{"formula": "ordered Mg0.375Cd0.25Zn0.375O", "sg": "Cm, no. 8", "case": "at 3 GPa", "xc": "WC", "harmonic average of the effective mass of holes over crystal directions [m_0]": 0.805}
{"formula": "SnZnSe2", "sg": "P63mc, no. 186", "xc": "MVS", "harmonic average of the effective mass of holes over crystal directions [m_0]": 0.399}
{"formula": "C16H30Si2", "sg": "P-1, no. 2", "case": "at 1 GPa", "xc": "LDA", "harmonic average of the effective mass of holes over crystal directions [m_0]": 2.863}
{"formula": "MgGeZn4O6", "sg": "P3, no. 143", "case": "on the lattice of MgCdZn4O6", "xc": "PBEsol", "remark": "doubtful: a control may not isolate what it is meant to, or may not be quite as described", "harmonic average of the effective mass of holes over crystal directions [m_0]": 1.900}
{"formula": "NiN4H6O4", "sg": "C2/m", "case": "at 4 GPa", "xc": "vdW-DF-cx", "remark": "doubtful", "harmonic average of the effective mass of holes over crystal directions [m_0]": 7.468}
{"formula": "Tl2MnF4", "sg": "I4/mmm", "xc": "LDA+U", "harmonic average of the effective mass of holes over crystal directions [m_0]": 1.111, "maximum site-projected spin moment [Bohr magnetons]": 4.659}
{"formula": "RbLiTiF6", "sg": "P312, no. 149", "xc": "r2SCAN", "remark": "doubtful", "harmonic average of the effective mass of holes over crystal directions [m_0]": 6.446}
{"formula": "Hf3Si3N8", "sg": "C2", "xc": "GLLB-SC", "remark": "doubtful", "harmonic average of the effective mass of holes over crystal directions [m_0]": 3.791}
{"formula": "CsRb2Au3Sb2", "sg": "R-3m, no. 166", "xc": "OFR2", "harmonic average of the effective mass of holes over crystal directions [m_0]": 0.487, "median optical excitation energy [eV]": 3.059}
{"formula": "AuInSnTe4", "sg": "I-4, no. 82", "xc": "r2SCAN", "harmonic average of the effective mass of holes over crystal directions [m_0]": 0.140}
{"formula": "C2H6Hg2O6S2", "sg": "C2/c, no. 15", "case": "at 6 GPa", "xc": "rVV10", "harmonic average of the effective mass of holes over crystal directions [m_0]": 1.463}
{"formula": "ordered Cd0.625Hg0.375S", "sg": "P3m1, no. 156", "case": "+1.6% biaxial strain in the (11-20) plane", "xc": "r2SCAN", "harmonic average of the effective mass of holes over crystal directions [m_0]": 0.300, "E_strain [meV atom⁻¹]": 2.971, "avg. in-plane stress (+ = tension) [GPa]": 1.262}
{"formula": "B2 cesium bromide", "xc": "HSE06", "remark": "doubtful", "harmonic average of the effective mass of holes over crystal directions [m_0]": 1.329}
{"formula": "BaSrGeS4", "sg": "P21/m", "case": "-1.6% uniaxial strain along [100]", "xc": "r2SCAN", "harmonic average of the effective mass of holes over crystal directions [m_0]": 0.732, "E_strain [meV atom⁻¹]": 0.903, "uniaxial stress (+ tensile, − compressive) [GPa]": -0.609}
{"formula": "H4Hg2N2BrCl", "sg": "Pmm2, no. 25", "case": "+1.2% biaxial strain in the (001) plane", "xc": "r2SCAN", "remark": "doubtful", "harmonic average of the effective mass of holes over crystal directions [m_0]": 0.871}
{"formula": "C4Br4S3", "sg": "P-1", "case": "-1.5% biaxial strain in the (010) plane", "xc": "r2SCAN+D3(BJ)-ATM", "remark": "doubtful", "harmonic average of the effective mass of holes over crystal directions [m_0]": 3.117}
{"formula": "Y2Si2O7 (yttrium pyrosilicate)", "sg": "Fd-3m, no. 227", "case": "+1% uniaxial strain along [110]", "xc": "r2SCAN", "remark": "doubtful", "harmonic average of the effective mass of holes over crystal directions [m_0]": 1.505}
{"formula": "S (sulphur)", "sg": "P21/c, no. 14", "case": "at 4 GPa", "xc": "vdW-DF", "harmonic average of the effective mass of holes over crystal directions [m_0]": 1.109}
{"formula": "TlF (thallium(I) fluoride)", "sg": "Fm-3m, no. 225", "xc": "r2SCAN", "harmonic average of the effective mass of holes over crystal directions [m_0]": 0.507}
{"formula": "LaYGeN2O2", "sg": "P3m1", "xc": "MS-B86bl", "harmonic average of the effective mass of holes over crystal directions [m_0]": 1.806}
{"formula": "In2AlTeSe2", "sg": "Cm", "case": "-3% biaxial strain in the (001) plane, other dimensions held", "xc": "r2SCAN+D3(BJ)", "harmonic average of the effective mass of holes over crystal directions [m_0]": 0.333, "E_strain [meV atom⁻¹]": 17.35, "avg. in-plane stress (+ = tension) [GPa]": -3.251}
{"formula": "Cu2ZnY2S5", "sg": "Cm, no. 8", "xc": "SG4", "remark": "doubtful", "harmonic average of the effective mass of holes over crystal directions [m_0]": 1.126}
{"formula": "W2Mo2Se3Te5", "sg": "P3m1", "case": "-4.5% biaxial strain in the (0001) plane, other dimensions held", "xc": "r2SCAN+rVV10", "harmonic average of the effective mass of holes over crystal directions [m_0]": 0.564, "E_strain [meV atom⁻¹]": 62.62, "avg. in-plane stress (+ = tension) [GPa]": -10.27}
{"formula": "BaHfAsPO8", "sg": "Cm, no. 8", "case": "+1.6% biaxial strain in the (100) plane", "xc": "HSE06", "remark": "doubtful", "harmonic average of the effective mass of holes over crystal directions [m_0]": 3.718}
{"formula": "BaLaNO", "sg": "R3m, no. 160", "xc": "PBEsol+D3(BJ)", "harmonic average of the effective mass of holes over crystal directions [m_0]": 1.080}
{"formula": "CCl3F3Ge", "sg": "C2/m, no. 12", "xc": "LDA", "harmonic average of the effective mass of holes over crystal directions [m_0]": 2.964}
{"formula": "AgSO3 (silver dithionate)", "sg": "P21/m, no. 11", "xc": "PBEsol", "remark": "doubtful", "harmonic average of the effective mass of holes over crystal directions [m_0]": 1.355}
{"formula": "InSiO3", "sg": "P-31m, no. 162", "xc": "PBEsol", "harmonic average of the effective mass of holes over crystal directions [m_0]": 0.973, "Hill shear modulus [GPa]": 54.64, "aggregate Young's modulus Y (VRH) [GPa]": 143.0, "C11 [GPa]": 237.6, "C12 [GPa]": 96.16}
{"formula": "Na2PtC6N6", "sg": "P-31m, no. 162", "case": "+1% biaxial strain in the (0001) plane", "xc": "PBEsol", "remark": "doubtful", "harmonic average of the effective mass of holes over crystal directions [m_0]": 4.129}
{"formula": "Cl (chlorine)", "sg": "Cmce, no. 64", "case": "+1.5% uniaxial strain along [100]", "xc": "r2SCAN+D3(BJ)", "harmonic average of the effective mass of holes over crystal directions [m_0]": 3.417}
{"formula": "C26H16O2", "sg": "P21/c, no. 14", "case": "+1% biaxial strain in the (010) plane", "xc": "r2SCAN+D3(BJ)", "harmonic average of the effective mass of holes over crystal directions [m_0]": 1.982}
{"formula": "C16H16N2Se4", "sg": "P-1, no. 2", "xc": "HSE06+D3(BJ)", "remark": "doubtful", "harmonic average of the effective mass of holes over crystal directions [m_0]": 2.908}